First-principles data

## CoF4 (P2_1/c)
r2SCAN+U results
E_form: -1.69 eV/atom

## VOF2 (Fdd2)
PBE results
E_form: -2.67 eV/atom

## Lu4O4TeSe (P2/m)
rev-vdW-DF2 results
E_form: -3.02 eV/atom

## YRhPt2 (P4/mmm)
r²SCAN results
E_form: -0.89 eV/atom

## TlFeO2 (I-42d)
r²SCAN results
E_form: -1.32 eV/atom

## Ac2PtPb (Fm-3m)
r²SCAN results
E_form: -0.79 eV/atom

## BeB7 (Cm)
r2SCAN+rVV10 results
E_form: -0.09 eV/atom

## KZr3I6 (P-1), no spin
r2SCAN+D3 results
E_form: -1.07 eV/atom

## CsBa2Br5 (I4/mcm)
r2SCAN+rVV10 results
E_form: -2.41 eV/atom

## VO2 (Pmn2_1)
PBE+U results
E_form: -2.44 eV/atom
experiment: VO2 (P21/c): formation enthalpy = -172 kcal/mol (298 K)

## Rb3VO4 (Pmn2_1)
r²SCAN results
E_form: -2.29 eV/atom

## SrAu2Ga2 (P4/nmm)
r²SCAN results
E_form: -0.64 eV/atom

## half-Heusler TiPtSn
PBE results
E_form: -0.82 eV/atom

## SrMnZnAs2 (P-3m1)
r2SCAN+rVV10 results
E_form: -0.86 eV/atom

## Cr3MnB2 (F222)
r²SCAN results
E_form: -0.23 eV/atom

## Na2PtS2 (Immm)
r²SCAN results
E_form: -1.01 eV/atom

## K2SiO3 (C2/m)
r2SCAN+rVV10 results
E_form: -2.45 eV/atom
experiment: K2SiO3 (phase not stated): formation enthalpy = -1548.1 kJ/mol (single crystal, 298.15 K, HF solution calorimetry)

## TaN (P6_3/mmc), without spin polarization
r²SCAN results
E_form: -1.25 eV/atom
experiment: TaN (phase not stated): formation enthalpy = -58.2 kcal/mol (298 K)

## LuOF (Pca2_1)
HSE06 results
E_form: -3.97 eV/atom

## NH4VHCl2 (Cmcm)
r2SCAN+rVV10 results
E_form: -0.76 eV/atom

## Lu2ZnTiO6 (R3)
r²SCAN results
E_form: -3.23 eV/atom

## BaPt2Zn3 (Cmcm)
r²SCAN results
E_form: -0.62 eV/atom

## LuHBr2 (P6_3/mmc)
r2SCAN+rVV10 results
E_form: -1.67 eV/atom

## KCuCl3 (Pnma)
r²SCAN results
E_form: -1.36 eV/atom
experiment: KCuCl3 (P21/c): formation enthalpy = -1.38 eV/atom (single crystal, 298.15 K)